{"compound": "K₂SrSmH₆", "space_group": "P4/nmm", "method": "PBE", "remark": "4f moments left out", "net magnetization [μ_B/atom]": 0.00}
{"compound": "Nb₅Te₄", "space_group": "I4/m", "method": "r2SCAN", "modulus of elasticity in shear [GPa]": 41, "Young's modulus (Y) [GPa]": 105}
{"compound": "delafossite AgScO₂", "space_group": "R3̄m", "method": "DD-r2SCANH with spin-orbit coupling", "DD-r2SCANH minimum direct gap minus fundamental gap [eV]": 0.67}
{"compound": "Cs₄NiO₂Br₃", "space_group": "C2/m", "method": "r2SCAN+U", "mean atomic volume [Å^3/atom]": 39.8}
{"compound": "Fe₂RuAl₆", "space_group": "C222", "method": "HSE06", "theoretical band gap [eV]": 0.00}
{"compound": "Na₂GeO₃", "space_group": "Cmc2₁", "method": "HSE06", "theoretical min. direct gap [eV]": 5.16, "volumetric mass density [g/cc]": 3.31, "energy relative to competing phases [meV atom⁻¹]": -62, "experimental value": "density 3.31 g/cm³ (orthorhombic)"}
{"compound": "NaPd₂Zn₃", "space_group": "P6/mmm", "method": "r2SCAN", "bulk modulus K [GPa]": 84}
{"compound": "Na₂MgRuH₆", "space_group": "Fm3̄m", "method": "r2SCAN", "volumetric mass density [g/cc]": 3.09, "energy relative to competing phases [meV atom⁻¹]": 61, "cohesive energy (E_coh) [eV per atom]": 2.73}
{"compound": "Cs₂InNbSe₄", "space_group": "I4̄2m", "method": "HSE06", "theoretical band gap [eV]": 1.83}
{"compound": "Sr₂PI", "space_group": "R3̄m", "method": "r2SCAN+rVV10", "volumetric mass density [g/cc]": 4.05, "energy relative to competing phases [meV atom⁻¹]": -93, "cohesive energy (E_coh) [eV per atom]": 3.90}
{"compound": "Bi₂O₃", "space_group": "P31c", "method": "HSE06+D3", "theoretical band gap [eV]": 2.64, "experimental value": "Bi2O3 (phase not stated): band gap 2.8 eV (n-type electrode)"}
{"compound": "Mo₃O₅", "space_group": "C2/c", "method": "r2SCAN+U", "mean atomic volume [Å^3/atom]": 12.2}